First-principles data

compound & symmetry & case & method & result \\
\hline
SrCaTi2O6 & Pmc21 & gap: HSE06, wavelength: 589, thickness: 500 & r2SCAN+rVV10 & calculated Kane energy EP of the lowest direct interband transition 0.08 eV \\
tetragonal Ba₂Zn₂As₂O & P4̄m2 & - & r2SCAN & calculated Kane energy EP of the lowest direct interband transition 1.21 eV; calculated absorption onset relative to the band gap 0.13 eV \\
triclinic PtSc₆Cl₁₀ & P1̄ & gap: G0W0, wavelength: 589, thickness: 30 & r2SCAN+rVV10 & calculated Kane energy EP of the lowest direct interband transition 0.29 eV \\
rhombohedral titanium disulfide (TiS₂) & R3̄m & - & r2SCAN+D4 & calculated Kane energy EP of the lowest direct interband transition 2.04 eV \\
rhombohedral Sr₂AgPBr₂ & R3̄m & - & r2SCAN+rVV10 & calculated Kane energy EP of the lowest direct interband transition 6.07 eV \\
CaZn2P2 & P-3m1 & gap: HSE06, wavelength: 589, thickness: 500 & r2SCAN & calculated Kane energy EP of the lowest direct interband transition 0.00 eV \\
orthorhombic Mg₂ZnBN₃ & Pmmm & - & r2SCAN+rVV10 & calculated Kane energy EP of the lowest direct interband transition 0.00 eV \\
Sr3MgTiN4 & Pnna & - & r2SCAN & calculated Kane energy EP of the lowest direct interband transition 0.01 eV \\
monoclinic KNa₇Be₄I₁₆ & Pm & gap: HSE06, wavelength: 589, thickness: 500 & r2SCAN+rVV10 & calculated Kane energy EP of the lowest direct interband transition 0.02 eV \\
tetragonal CdAl₂SnSb₄ & I4̄2m & - & r2SCAN+rVV10 & calculated Kane energy EP of the lowest direct interband transition 10.01 eV; calculated absorption onset relative to the band gap 0.33 eV \\
monoclinic KNbO₂F₂ & P2₁/m & gap: HSE06, wavelength: 589, thickness: 500 & r2SCAN+rVV10 & calculated Kane energy EP of the lowest direct interband transition 0.00 eV \\
Tc5ZnGa3Si6 & C2 & gap: G0W0, wavelength: 589, thickness: 500 & r2SCAN & calculated Kane energy EP of the lowest direct interband transition 0.20 eV \\
hexagonal KGe₃TaO₉ & P6̄c2 & gap: HSE06, wavelength: 589, thickness: 500 & r2SCAN+rVV10 & calculated Kane energy EP of the lowest direct interband transition 0.00 eV \\
CsBrCl4 & P-1 & - & r2SCAN+rVV10 & calculated Kane energy EP of the lowest direct interband transition 0.14 eV \\
monoclinic Ba₂ZnO₂Br₂ & C2/m & gap: HSE06, wavelength: 589, thickness: 500 & r2SCAN+rVV10 & calculated Kane energy EP of the lowest direct interband transition 2.39 eV \\
orthorhombic CaInBr₃ & Cmcm & - & r2SCAN+rVV10 & calculated Kane energy EP of the lowest direct interband transition 1.79 eV \\